{"compound": "WMoRu6", "space_group": "P-6m2", "system": "neutral interstitial nitrogen atom, 24-atom cell", "method": "r²SCAN", "density of states N(E) averaged over approximately EF ± 0.4 eV [states/eV per atom]": 0.724}
{"compound": "GaSb-I(110) slab", "system": "17.3 Å film", "method": "PBEsol+D3", "conduction band minimum below the vacuum level [eV]": 4.09, "lab value": "electron affinity 4.06 eV (single crystal, (110) face, photoelectric threshold minus gap)"}
{"compound": "RuNiGe2(001) slab", "space_group": "P21", "system": "9.5 Å film", "method": "GGA-PBEsol", "WF [eV]": 4.57}
{"compound": "NbWS4", "space_group": "Cm", "method": "rev-vdW-DF2", "average volume per atom [Å^3/atom]": 18.5}
{"compound": "Si7P", "space_group": "R-3m", "system": "far pair", "method": "GGA-PBE", "computed E_gap (HOMO-LUMO) [eV]": 0.000}
{"compound": "InAl2N3", "space_group": "Cm", "method": "PBEsol+D3(BJ)", "average volume per atom [Å^3/atom]": 11.9}
{"compound": "GeSi2C2Sn", "space_group": "Cm", "system": "antimony replacing silicon, 1 in 10", "method": "GGA-PBEsol", "substitution energy [eV]": 2.44}
{"compound": "cubic LuH2", "system": "neutral lutetium self-interstitial, 24-atom cell", "method": "r²SCAN", "displacement d_max of the most displaced host atom [Å]": 0.231}
{"compound": "PtNiZn2", "space_group": "Pmmm", "system": "(110) surface, 6.4 Å film", "method": "r²SCAN", "density of states N(E) averaged over approximately EF ± 0.2 eV [states/eV per atom]": 0.487}
{"compound": "rock-salt RbCl(001) slab", "system": "13.1 Å film", "method": "LDA", "VBM depth below vacuum [eV]": 6.27}
{"compound": "Sc2InN3", "space_group": "P-3m1", "system": "tin replacing indium, 1 in 6", "method": "GGA-PBE", "remark": "doubtful: the moment doesn't fit the electron count, so bands are partly filled on this k-mesh", "M_tot per cell [μ_B]": 0.620, "largest single-site spin moment (m_max) [μ_B]": 0.049}
{"compound": "MgS", "system": "(001) film, about 10 Å thick", "method": "GGA-PBEsol", "conduction band minimum below the vacuum level [eV]": 2.70}
{"compound": "CsCl-type NiAl(110) slab", "system": "6.0 Å film", "method": "EAM (force field)", "γ_surf [J/m²]": 1.91}
{"compound": "GeSiO4(100) slab", "space_group": "Cmmm", "system": "9.1 Å film", "method": "HSE06@PBE", "computed minimum vertical band gap [eV]": 4.591}
{"compound": "CoCu(100) slab", "space_group": "C2/m", "system": "8.2 Å film", "method": "GGA-PBEsol", "magnetic moment per atom [μB/atom]": 0.86}
{"compound": "PdAs2", "space_group": "I4/mmm", "system": "two-dimensional (2D) nanosheet, 1 layer", "method": "PET-OMat-S (machine-learned potential)", "remark": "doubtful: it includes the strain energy of another functional's geometry", "formation enthalpy [eV/atom]": -0.03}